Calculated properties

1. a free-standing (101) film of 6 cation layers cut from anatase (I41/amd) TiO2, 2×1 cell, bare, doped with 1 Be for Ti and 1 O vacancy per 39 Å² cell, dopants in the second cation layer: one-shot HSE06 on r²SCAN+rVV10 orbitals and geometries (remark: the same calculation in r2SCAN+rVV10 missed its lab check) Be segregation energy relative to the film centre, negative when favourable -0.122 eV per Be
2. hydroxylated monoclinic HfO2(001), with 7.6 bridging OH per nm², then modified (added HF: 5.7 per nm²), recoil ejection of HfF from the surface, E$_{recoil}$ = 13.02 eV applied to HfF as a whole along the outward surface normal, 5 Hf-O and 1 Hf-F surface bonds, Hf 1.93 Å below the topmost atom, 1.06 nm² cell, 0 K, single trajectory, desorbing fragment = kicked atoms and any ligands dragged along, minus those lost: r²SCAN molecular dynamics (remark: may be off, as the trajectory didn't conserve energy well) force opposing the fragment's departure at 200.8 fs 0.30 eV/Å, force opposing the fragment's departure at 263.8 fs 0.83 eV/Å, force opposing the fragment's departure at 347.6 fs -0.95 eV/Å, force opposing the fragment's departure at 435.7 fs 1.34 eV/Å, force opposing the fragment's departure at 515.44 fs -1.49 eV/Å